rhombohedral Ge₂Bi₂S₂Te₃ (space group R3m) by rev-vdW-DF2 -> reciprocal of the direction-averaged inverse hole effective mass 0.413 m_e